First-principles data

Q: What does WC give for Al4Ni3Ag (P-4m2)?
A: The calculated band gap is 0.00 eV.

Q: What does DFT (PBEsol) give for Mg<sub>2</sub>AlNbO<sub>6</sub> (#225)?
A: The calculated band gap is 1.66 eV.

Q: What does OFR2 give for BaPdF5 (Immm)?
A: The calculated band gap is 0.00 eV.

Task: estimate the WC result for Co<sub>3</sub>Ga<sub>2</sub>Al (#139) (ordered, space group I4/mmm, 56% unlike pairs).
Answer: calculated band gap 0.00 eV

Q: What does MS-B86bl give for BaRhIrSn<sub>2</sub> (#129)?
A: The calculated band gap is 0.00 eV.

Task: estimate the DSH result for Sn<sub>3</sub>NO<sub>4</sub>F<sub>3</sub> (#146).
Answer: calculated band gap 4.25 eV

Task: estimate the DFT (PBEsol) result for Cr8Ni (I4/mmm).
Answer: calculated band gap 0.00 eV

Q: What does MVS give for HfNiGa (#189) (ε<sub>biax</sub> = -1.5% in the (0001) plane)?
A: The calculated band gap is 0.00 eV.

Q: What does DFT-LDA give for Cd<sub>6</sub>SnSSe<sub>6</sub> (#160) (at the lattice parameters of Pb<sub>6</sub>SnSSe<sub>6</sub>) (remark: doubtful: a control may not isolate what it is meant to, or may not be quite as described)?
A: The calculated band gap is 0.00 eV.

Q: What does PBEsol+DMFT give for ZrMnIr (#74) (ε<sub>biax</sub> = +1.5% in the (001) plane)?
A: The calculated band gap is 0.00 eV.

Task: estimate the evGW0@r2SCAN result for Li<sub>2</sub>SnF<sub>6</sub> (#150).
Answer: calculated band gap 10.70 eV

Task: estimate the hybrid DFT (HSE06) result for CrMo<sub>2</sub>SiN<sub>2</sub> (#99).
Answer: calculated band gap 0.00 eV

Q: What does hybrid DFT (HSE06) give for Ca6Sc2O (Fm-3m)?
A: The calculated band gap is 0.00 eV.

Q: What does hybrid DFT (HSE06) give for Ti6AlInN2 (P4/mmm) (on the lattice of Ti6TlInN2)?
A: The calculated band gap is 0.00 eV.

Q: What does hybrid DFT (HSE06) give for Pb2CdSnTe4 (Cccm) (-0.8% uniaxial strain along [100])?
A: The calculated band gap is 0.00 eV.

Q: What does TM give for C<sub>8</sub>H<sub>20</sub>Cu<sub>2</sub>I<sub>2</sub>N<sub>4</sub>S<sub>4</sub> (#2) (at p = 2 GPa)?
A: The calculated band gap is 2.02 eV.